* CaPbPt6O8 [Pm-3]: DFT-PBE density of states within about 0.4 eV of the Fermi level 0.232 states/eV per atom
* tetragonal VO2 (vanadium dioxide) [No. 139]: DFT-PBEsol density of states within about 0.4 eV of the Fermi level 0.480 states/eV per atom, spin polarisation near the Fermi level 52.46 %, largest spin moment on one atom 0.709 μB